PBEsol gives BaAuBiSe3(010) surface (space group P21/m, #11) (film thickness 6.4 Å) (remark: doubtful: the cells may differ in a second way, such as a distortion that only some of them made, so their differences needn't come from the stated change) a surface energy of 0.47 J/m2. HISS predicts that ZrTi5C6(010) surface (space group C2/m, #12) (film thickness 9.3 Å) (remark: doubtful: it includes the strain energy of another functional's geometry) has a surface energy of 4.16 J/m2. HSE06 gives the (010) surface of Pd3Sb2 (space group Ibam) (16.3 Å film) (remark: doubtful: it includes the strain energy of another functional's geometry) a surface energy of 0.59 J/m2. MACE-MPA-0 (machine-learned potential) predicts that Mg6AuZn(100) surface (space group I4/mmm, #139) (film thickness 11.4 Å) has a surface energy of 0.68 J/m2.